Simulation summary

PBEsol ΔSCF on r2SCAN+rVV10 geometries run on bare β-Si₃N₄ (0001) surface, surface N atom (bonded to H and 2 Si; 0.3 Å below the adsorbate-free surface's top heavy atom) beside reacted H2 (split into H (on N) and H (on Si)), coverage 0.67 per nm² (remark: its lab check passed, but had no case like this; the surface is metastable, as it has a lower form; other products may be lower) finished: core-level N 1s binding energy (from the vacuum level of the adsorbate-free surface, calibrated to one measured line) = 404.32 eV, core-level N 1s binding-energy shift (relative to the substrate's own line) = 1.51 eV